- Hg4BrCl5I2 (Fmm2): PET-OMAD-S+D3(BJ) (machine-learned potential) (remark: doubtful: it relaxed to a cell whose proportions differ from the given one's by over 8%) ω$_{max}$(Γ) of the simulation cell 263.4 cm-1, mixing energy relative to Hg$_2$Br$_3$I and Hg$_2$Cl$_3$I in the Pmm2 structure 4.238 meV per atom
- orthorhombic AuAg (Pmma): PET-OMAD-S (machine-learned potential) ω$_{max}$(Γ) of the simulation cell 164.4 cm-1, mixing energy relative to Au and Ag in the P63/mmc structure -53.23 meV per atom
- orthorhombic NiRhCoAl (Pmmm): r2SCAN (remark: doubtful) ω$_{max}$(Γ) of the simulation cell 362.9 cm-1
- tetragonal VSrNO$_2$ (P4mm): r2SCAN ω$_{max}$(Γ) of the simulation cell 1014 cm-1
- Ba2Cu2HfSeS4 (C2/m): r2SCAN ω$_{max}$(Γ) of the simulation cell 320.1 cm-1, mixing energy relative to Ba$_2$Cu$_2$HfS$_5$ and Ba$_2$Cu$_2$HfSe$_5$ in the C2/m structure 11.76 meV per atom
- orthorhombic PtPdCs$_4$H$_4$ (Cmmm): PET-OMat-S (machine-learned potential) ω$_{max}$(Γ) of the simulation cell 1891 cm-1, mixing energy relative to Cs$_2$PdH$_2$ and Cs$_2$PtH$_2$ in the I4/mmm structure -0.817 meV per atom
- Ta5Co (P2/m): EAM (force field) ω$_{max}$(Γ) of the simulation cell 178.1 cm-1
- monoclinic Sr$_2$BrClI$_2$ (Cm): r2SCAN+rVV10 ω$_{max}$(Γ) of the simulation cell 178.4 cm-1
- monoclinic ZnMgCdSSe$_2$ (Cc): HSE06 ω$_{max}$(Γ) of the simulation cell 336.7 cm-1, mixing energy relative to CdZn$_2$SSe$_2$ and CdMg$_2$SSe$_2$ in the Imm2 structure 3.735 meV per atom
- monoclinic ZnAg$_2$SiS$_2$TeSe (Cm): LDA ω$_{max}$(Γ) of the simulation cell 451.6 cm-1
- orthorhombic PbZnCo$_2$ (Immm): MACE-MPA-0 (machine-learned potential) ω$_{max}$(Γ) of the simulation cell 202.1 cm-1
- monoclinic Ag$_3$KCs$_2$C$_6$ (C2/m): PET-OMAD-S (machine-learned potential) ω$_{max}$(Γ) of the simulation cell 1974 cm-1, mixing energy relative to CsAgC$_2$ and KAgC$_2$ in the P4/mmm structure 9.263 meV per atom